Simulation summary

diamond (carbon), S_{C}-O_{C} pair, charge +1, spin 1/2, about Cs symmetry, nucleus: C with 4 C at 1.53 to 1.55 Å, 2.34 Å from the atom with the most spin by DD-PBE0 on HSE06 geometries -> isotropic HFCC for ¹³C 20.2 MHz, dipolar part of the ¹³C hyperfine interaction, (A∥ − A_iso)/2 2.53 MHz, Voronoi atomic spin population ρ 0.021 electrons
4H-carborundum, Ag_{Si}, 4H polytype, charge -2, spin 1/2, on the hexagonal site of Si, about C1 symmetry, nucleus: C with 3 Si at 1.81 to 1.84 Å and 1 Ag at 2.15 Å, with the most spin by DD-PBE0 on HSE06 geometries -> isotropic HFCC for ¹³C 33.5 MHz, dipolar part of the ¹³C hyperfine interaction, (A∥ − A_iso)/2 28.6 MHz, Voronoi atomic spin population ρ 0.291 electrons
alpha-aluminium oxide, Ga_{Al}-C_{Al} pair, charge +3, spin 1, about C1 symmetry, nucleus: C with 3 O at 1.29 to 1.30 Å, part of the defect, 2.85 Å from the atom with the most spin by PBEsol on HSE06 geometries -> isotropic HFCC for ¹³C -0.29 MHz, dipolar part of the ¹³C hyperfine interaction, (A∥ − A_iso)/2 0.41 MHz, Voronoi atomic spin population ρ 0.001 electrons